Computed values

beryllium indium sulfide BeIn2S4 (space group I-42m, no. 121) | BSE on r²SCAN | linear dichroism in Be K-edge XAS 8.36 Mb | Bethe-Salpeter exciton binding energy Eb of the first Be 1s absorption peak -2.0 eV
copper beryllium gallium telluride CuBe2GaTe4 (space group I-4, no. 82) | BSE on r²SCAN | linear dichroism in Be K-edge XAS 3.46 Mb | Bethe-Salpeter exciton binding energy Eb of the first Be 1s absorption peak -1.3 eV
BeP2 (space group C2/c) | BSE on r²SCAN | linear dichroism in Be K-edge XAS 1.37 Mb | Bethe-Salpeter exciton binding energy Eb of the first Be 1s absorption peak -2.7 eV
ordered BeSiAs0.5P1.5 (space group C2, no. 5) | BSE on r²SCAN | linear dichroism in Be K-edge XAS 1.15 Mb | Bethe-Salpeter exciton binding energy Eb of the first Be 1s absorption peak -2.2 eV
ordered BeSe0.5S0.5 (space group P-4m2, no. 115) | BSE on r²SCAN | linear dichroism in Be K-edge XAS 1.08 Mb | Bethe-Salpeter exciton binding energy Eb of the first Be 1s absorption peak -0.2 eV